Computed values

- ordered Hf$_{0.5}$Ti$_{0.5}$Al (No. 123): DFT (r2SCAN) lattice parameter along the a axis 4.096 angstrom, unit-cell parameter c 4.139 angstrom, ρ$_{calc}$ 6.704 g cm⁻³, mean distance to the closest neighbouring atom 2.896 angstrom